| formula | space group | method | maximum local magnetic moment [μB] | spontaneous magnetization [T] | spin polarization ratio at the Fermi energy (absolute value) [%] | FM stabilisation energy against the most favourable competing order [meV per magnetic atom] |
|---|---|---|---|---|---|---|
| Bi1 Zr5 | Cmmm | DFT (r2SCAN) | 0.14 | 0.03 | 7 | 4 |
| Mn3Fe3Ga2 | Pmmm | DFT (r2SCAN) | 3.41 | 0.00 | 0.00 | -14 |